HSE06 on a learned potential's paths predicts that copper hopping between interstitial positions in chalcopyrite CuAlSe2 (ion charge: 1, path: the easiest) has a migration energy ΔE_m of 0.13 eV.
r²SCAN+U predicts that the (10-10) surface of ZnNiPdF6 in P-31c (ending in ZnF2 (out of ZnNiF4) over NiF2 (out of ZnNiF4) and Pd2F4) has a height of occupied surface states above the valence-band maximum (VBM) of 0.22 eV, an offset of the empty surface band minimum below the bulk CBM of 0.61 eV and an average surface stress (f_xx + f_yy)/2 (positive in tension) of 0.8 N/m.